Computed values

Within DFT-r2SCAN, a Si_i-Sb_Si pair in diamond cubic Si (N↑ − N↓ equivalent to 1 μB at q = 0 and 0 μB at q = -1) (remark: it has rearranged away from the named sites; such energies were too low in their lab check) is found to have a classical (Franck-Condon) emission energy for radiative electron capture at charge 0 of 0.17 eV, an E_abs for electron photoemission to the conduction band from q = -1 (vertical) of 0.24 eV, a vertical optical emission energy, defect to valence band, charge -1 before capture of 0.53 eV and a vertical excitation energy from the VBM to the defect level, initial charge state 0 of 0.60 eV.
Within DFT-r2SCAN, C on O's site next to a vacancy of O in alpha-Al2O3 [R-3c] (net spin 0 μB at charge 0 and 1 μB at charge -1) (remark: a lower electronic state was found; such energies were too low in their lab check) is found to have a classical (Franck-Condon) emission energy for radiative electron capture at charge 0 of 1.62 eV, an E_abs for electron photoemission to the conduction band from q = -1 (vertical) of 4.34 eV, a vertical optical emission energy, defect to valence band, charge -1 before capture of 2.81 eV and a vertical excitation energy from the VBM to the defect level, initial charge state 0 of 5.53 eV.
Within DFT-HSE06, a V_Ga-C_As pair in cubic GaAs (μ_tot(q = -1) = 1 μB, μ_tot(q = -2) = 2 μB, q = -1 in a metastable atomic configuration) (remark: may be a broken-symmetry spin state; the pair isn't bound at some charges; such energies were too low in their lab check) is found to have a classical (Franck-Condon) emission energy for radiative electron capture at charge -1 of 0.80 eV and a vertical excitation energy from the VBM to the defect level, initial charge state -1 of 0.55 eV.
Within DFT-r2SCAN, Au_Zr in baddeleyite (ZrO2) (μ_tot(q = -2) = 1 μB, μ_tot(q = -3) = 0 μB, q = -2 in a metastable atomic configuration) (remark: it has rearranged away from the named sites; the host also self-traps holes; such energies were too low in their lab check) is found to have a vertical optical emission energy, defect to valence band, charge -3 before capture of 0.77 eV and a vertical excitation energy from the VBM to the defect level, initial charge state -2 of 3.80 eV.